First-principles data

monoclinic HfO2 [P21/c], Mn on Hf's site, net spin 3 μB at charge 0 and 4 μB at charge -1 by HISS (remark: such values missed their lab check) -> vertical luminescence energy for conduction-band electron capture, initial defect charge 0 2.98 eV, vertical photoionization energy for electron emission from charge state -1 5.78 eV
bixbyite In2O3 [No. 206], Be_In defect, In site, CN = 6 (O), d_avg = 2.19 Å, M = 2 μB (q = +1), 1 μB (q = 0) by DD-r2SCAN (remark: the same atoms are lower as another defect; the host also self-traps holes; such values missed their lab check) -> photon energy of vertical emission on hole capture at charge 0, if radiative 0.34 eV, E_opt (vertical), hole photoionization to the valence band from charge +1 2.65 eV
4H-SiC, Rh_i defect, overall spin moment 1 μB when the defect charge is +2, 2 μB when it is +1 by DD-r2SCAN (remark: the spin is unsure; such values missed their lab check) -> vertical luminescence energy for conduction-band electron capture, initial defect charge +2 1.90 eV, vertical photoionization energy for electron emission from charge state +1 2.78 eV, photon energy of vertical emission on hole capture at charge +1, if radiative 0.72 eV, E_opt (vertical), hole photoionization to the valence band from charge +2 1.60 eV
sapphire (Al2O3), Rh_i defect, spin magnetic moments of 0 and 1 μB in charge states +3 and +2, respectively, metastable in charge state +2 by HISS (remark: such values missed their lab check) -> vertical luminescence energy for conduction-band electron capture, initial defect charge +3 3.52 eV, vertical photoionization energy for electron emission from charge state +2 6.92 eV, photon energy of vertical emission on hole capture at charge +2, if radiative 2.53 eV, E_opt (vertical), hole photoionization to the valence band from charge +3 5.93 eV
alpha-quartz SiO2 [No. 154], nearest-neighbor H_i–As_Si pair, spin magnetic moments of 1 and 0 μB in charge states +1 and 0, respectively, metastable in charge state +1 by HISS (remark: it has rearranged away from the named sites; one charge is never the lowest (negative U); such values missed their lab check) -> vertical luminescence energy for conduction-band electron capture, initial defect charge +1 5.03 eV, vertical photoionization energy for electron emission from charge state 0 8.37 eV, photon energy of vertical emission on hole capture at charge 0, if radiative 0.60 eV, E_opt (vertical), hole photoionization to the valence band from charge +1 3.94 eV
monoclinic ZrO2, Rh_Zr defect, overall spin moment 1 μB when the defect charge is -2, 0 μB when it is -3 by DD-r2SCAN (remark: one charge is never the lowest (negative U); such values missed their lab check) -> vertical luminescence energy for conduction-band electron capture, initial defect charge -2 0.59 eV, vertical photoionization energy for electron emission from charge state -3 2.44 eV
zinc-blende SiGe, N_Si defect, alloy with ordered site occupancy, spin-only moment 0 μ_B at charge state +1, 1 μ_B at charge state 0 by hybrid DFT (HSE06) (remark: such energies were too low in their lab check) -> vertical luminescence energy for conduction-band electron capture, initial defect charge +1 0.53 eV, vertical photoionization energy for electron emission from charge state 0 0.60 eV, photon energy of vertical emission on hole capture at charge 0, if radiative 0.49 eV, E_opt (vertical), hole photoionization to the valence band from charge +1 0.57 eV
hexagonal GaN, Li_Ga defect, overall spin moment 3 μB when the defect charge is +1, 2 μB when it is 0 by DD-r2SCAN (remark: the same atoms are lower as another defect; the spin is unsure; such values missed their lab check) -> vertical luminescence energy for conduction-band electron capture, initial defect charge +1 2.73 eV, E_opt (vertical), hole photoionization to the valence band from charge +1 0.96 eV
wurtzite AlN, Zn_Al defect, overall spin moment 2 μB when the defect charge is +1, 1 μB when it is 0 by DFT (r2SCAN) (remark: one charge would lose its carrier to a band; such energies were too low in their lab check) -> vertical luminescence energy for conduction-band electron capture, initial defect charge +1 4.66 eV, E_opt (vertical), hole photoionization to the valence band from charge +1 0.24 eV
diamond-cubic Ge, nearest-neighbor Si_Ge–N_Ge pair, overall spin moment 1 μB when the defect charge is 0, 0 μB when it is -1 by DFT (r2SCAN) (remark: such energies were too low in their lab check) -> vertical luminescence energy for conduction-band electron capture, initial defect charge 0 0.09 eV, E_opt (vertical), hole photoionization to the valence band from charge 0 0.36 eV
β-Ga2O3 [No. 12], C_O defect, O site type: 3 × Ga at mean 1.91 Å, spin polarization 1 μB at q = +3 and 0 μB at q = +2, metastable minimum used for q = +2 by HISS (remark: it has rearranged away from the named sites; one charge is never the lowest (negative U); such values missed their lab check) -> vertical luminescence energy for conduction-band electron capture, initial defect charge +3 0.24 eV, vertical photoionization energy for electron emission from charge state +2 3.90 eV
ZrHfO4 [No. 7], Co_Hf defect, spin magnetic moments of 4 and 5 μB in charge states +1 and 0, respectively, metastable in charge state +1 by DFT (r2SCAN) (remark: the same atoms are lower as another defect; may be a broken-symmetry spin state; a lower electronic state was found; the spin is unsure; such energies were too low in their lab check) -> vertical luminescence energy for conduction-band electron capture, initial defect charge +1 3.30 eV
beta-Si3N4, Mn_Si defect, overall spin moment 4 μB when the defect charge is -1, 5 μB when it is -2 by DD-r2SCAN (remark: such values missed their lab check) -> vertical luminescence energy for conduction-band electron capture, initial defect charge -1 2.86 eV, vertical photoionization energy for electron emission from charge state -2 4.56 eV, photon energy of vertical emission on hole capture at charge -2, if radiative 2.39 eV, E_opt (vertical), hole photoionization to the valence band from charge -1 4.10 eV
zinc-blende InP [F-43m], Au on In's site, net spin 3 μB at charge +1 and 2 μB at charge 0 by HISS (remark: the spin is unsure; such values missed their lab check) -> vertical luminescence energy for conduction-band electron capture, initial defect charge +1 1.43 eV, E_opt (vertical), hole photoionization to the valence band from charge +1 0.30 eV
diamond cubic Si [Fd-3m], vacancy of Si, net spin 0 μB at charge 0 and 1 μB at charge -1 by HISS (remark: the spin is unsure; a lower electronic state was found; such values missed their lab check) -> vertical luminescence energy for conduction-band electron capture, initial defect charge 0 0.22 eV, vertical photoionization energy for electron emission from charge state -1 0.69 eV, photon energy of vertical emission on hole capture at charge -1, if radiative 0.73 eV, E_opt (vertical), hole photoionization to the valence band from charge 0 1.19 eV
Si2N2O [No. 36], V_Si defect, spin magnetic moments of 1 and 0 μB in charge states -1 and -2, respectively, metastable in charge state -2 by DD-r2SCAN (remark: one charge is never the lowest (negative U); such values missed their lab check) -> vertical luminescence energy for conduction-band electron capture, initial defect charge -1 3.32 eV, vertical photoionization energy for electron emission from charge state -2 5.73 eV, photon energy of vertical emission on hole capture at charge -2, if radiative 2.31 eV, E_opt (vertical), hole photoionization to the valence band from charge -1 4.72 eV